When an As-for-Ge substitution (As(Ge)) (site 1 of 5) in triclinic SnSi₆C₂Ge₅ in P1 (1 in 10) is calculated with r2SCAN, the cell parameter a is 3.755 Å, the unit-cell parameter b is 6.482 Å, the unit cell dimension c is 11.04 Å, the mean dopant-site bond length (CN = 4) is 2.419 Å and the relative change in mean atomic volume is 0.136 %.
We ran PET-OMat-S (machine-learned potential) on monoclinic Zr₄Ti₄CuAg₃ in Cm and found that its v_t (polycrystal) is 2.443 km/s and its Debye temperature (elastic) is 305.5 K.
When orthorhombic NaLiH₂Se₂ in Pnn2 is calculated with PBEsol, the total (electronic + ionic) dielectric constant is 7.
We ran HSE06 on La substituting for Ca in Ca2Zn7Al in P-4m2 (1 in 8) and found that its density of electronic states g(E) within roughly 0.4 eV on either side of the Fermi level is 0.374 states/eV per atom.
We ran r2SCAN on a Si-for-Ga substitution (Si(Ga)) (site 2 of 3) in orthorhombic MgLa₂Zn₃Ga₄ in C222 (1 in 12) and found that its cell parameter a is 6.133 Å, its unit-cell parameter b is 6.141 Å, its unit cell dimension c is 10.72 Å, its mean dopant-site bond length (CN = 4) is 2.538 Å and its relative change in mean atomic volume is -0.363 %.
We ran vdW-DF3-opt2 on a Sb-for-Pb substitution (Sb(Pb)) (9-fold site) in orthorhombic Sr₅Pb₃F in Fmmm (1 in 12) (remark: doubtful: it includes the strain energy of another functional's geometry) and found that its ΔE_sub is -1.3 eV.
When the (110) surface of MnFeNiGa in F-43m (8.0 Å film) is calculated with r2SCAN, the net spin moment is 1.5 μB/atom.
We ran PBEsol on BaAg in Pnma and found that its computed VBM–CBM gap is 0.0 eV.
We ran LDA on the (101) facet of tetragonal AgCu₄ in P4/mmm (10.6 Å film) (remark: doubtful: it includes the strain energy of another functional's geometry) and found that its specific surface energy is 1.8 J/m^2.
We ran LDA on a neutral vanadium-site vacancy (v(V)) (site 1 of 4) in cubic V₁₅Al in Pm3̄m (32-atom cell) and found that its density of electronic states g(E) within roughly 0.4 eV on either side of the Fermi level is 1.448 states/eV per atom.
We ran WC on neutral interstitial H (Hᵢ) in monoclinic La₂PdGe₂ in C2/m (30-atom cell) and found that its density of electronic states g(E) within roughly 0.4 eV on either side of the Fermi level is 0.601 states/eV per atom.
We ran r²SCAN+D4 on a neutral Cd self-interstitial (Cdᵢ) in monoclinic ordered Cd₀.₂Zn₀.₈S in Cm (30-atom cell, from the pure elements) and found that its E_f is 4.0 eV.
When a (100)-oriented slab of Fe₂CoPdNi₂ (about 11 Å thick (on the ordered crystal's own axes)) is calculated with BLYP, the density of electronic states g(E) within roughly 0.2 eV on either side of the Fermi level is 0.998 states/eV per atom, the spin polarisation near the Fermi level is -66.84 % and the largest local magnetic moment (spin contribution) is 3.072 μ_B.
We ran PBEsol on the (001) surface of Au6In3Sb2 in P21/c (9.8 Å film) and found that its mean nearest-neighbor separation is 2.754 Å, its slab thickness between the outermost nuclei is 8.688 Å and its separation of the closest pair of atoms is 2.704 Å.
We ran r2SCAN on neutral antisite Fe on the Rh sublattice (Fe(Rh)) in cubic Fe₇Rh in Im3̄m (32-atom cell) and found that its density of electronic states g(E) within roughly 0.4 eV on either side of the Fermi level is 0.665 states/eV per atom, its spin polarisation near the Fermi level is -59.76 %, its cell spin magnetic moment is 81.9 μ_B and its largest local magnetic moment (spin contribution) is 2.960 μ_B.
We ran DD-r²SCANH on rhombohedral Ba₄PtO₆ in R3̄c and found that its computed maximum bandgap in the neighbourhood of the Fermi energy is 4.139 eV and its computed gap between the highest occupied and lowest unoccupied levels is 4.139 eV.
We ran rev-vdW-DF2 on an Y-for-Lu substitution (Y(Lu)) in hexagonal LuCuSi in P6₃/mmc (1 in 8) (remark: doubtful: it includes the strain energy of another functional's geometry) and found that its ΔE_sub is -0.3 eV.
We ran r2SCAN on the (10-10) surface of Y3PdIn2Al3 in P-62m (6.2 Å film) and found that its mean nearest-neighbor separation is 2.797 Å, its slab thickness between the outermost nuclei is 4.841 Å and its separation of the closest pair of atoms is 2.704 Å.
When a Cu-for-Ge substitution (Cu(Ge)) in cubic Mg₂GeO₄ in Fd3̄m (12.5% Cu) is calculated with PBEsol, the cell spin magnetic moment is 3 μ_B and the largest local magnetic moment (spin contribution) is 1.017 μ_B.
When the (010) surface of orthorhombic CoSe2 in Pnnm (17.2 Å film) is calculated with LDA, the density of electronic states g(E) within roughly 0.2 eV on either side of the Fermi level is 0.586 states/eV per atom.
We ran HSE06 on monoclinic Li₂MnTeO₆ in C2 and found that its separation of the closest pair of atoms is 1.885 Å.
When an Y-for-La substitution (Y(La)) in tetragonal LaPtBN in P4/nmm (1 in 8) is calculated with PBEsol, the density of electronic states g(E) within roughly 0.4 eV on either side of the Fermi level is 0.292 states/eV per atom.
When a C-for-N substitution (C(N)) (site 1 of 2) in monoclinic YHf₂N₃ in C2/m (1 in 15) is calculated with r²SCAN+SOC, the density of electronic states g(E) within roughly 0.4 eV on either side of the Fermi level is 0.222 states/eV per atom.
We ran optB88-vdW on a neutral Sn-site vacancy (V(Sn)) (next to 1 Ag, 2 Au and 3 Ni) in monoclinic Ni₂AuAgSn₄ in C2/m (32-atom cell) and found that its density of electronic states g(E) within roughly 0.4 eV on either side of the Fermi level is 0.517 states/eV per atom.